formula  case  functional  remark  result
bare (0001) surface of α-Al2O3  N atom (in NH2; bonded to 2 H, and to Al of the surface) of the adsorbed product of the step NH3 → NH2* + H* (NH3 dissociates at a bond to H), coverage 0.73 per nm²  r2SCAN+rVV10  the product may have lower forms  N–H bond length 1.01 Å; bond length between adsorbate N and surface Al 1.79 Å; Δz above the uppermost heavy atom of the adsorbate-free surface 2.3 Å
β-Si3N4(0001) with 6.0 NH2 and 6.0 NH per nm²  surface N atom (bonded to 2 H and Si, and to Zr of the adsorbate; 0.2 Å above the adsorbate-free surface's top heavy atom) beside the adsorbed product of the step N-H* + Zr(NEtMe)4 → N-Zr(NEtMe)3* + HNEtMe, coverage 0.67 per nm²  r2SCAN+rVV10  the product may have lower forms  N–H bond length 1.02 Å; N–Si bond length 1.76 Å; N–Zr bond length to the adsorbate 2.72 Å
a-Ta2O5 (4.7 OH/nm²)  N atom (in C8H26HfN4; bonded to H, 2 C and Hf; donating an H bond to O; one of 2 alike) of reacted Hf(NMe2)4 (turned into C8H26HfN4 (with H2 from the slab, on O)), coverage 0.79 per nm²  r2SCAN+rVV10  one small patch, and a learned potential made the glass; the surface is metastable, as it has a lower form; other products may be lower  N–H bond length 1.02 Å; minimum bond distance r_min(N–C) 1.47 Å; longest N-C bond distance 1.48 Å; N–Hf bond length 2.34 Å; H···O distance as donor D in D–H···O 2.05 Å; Δz above the uppermost heavy atom of the adsorbate-free surface 0.0 Å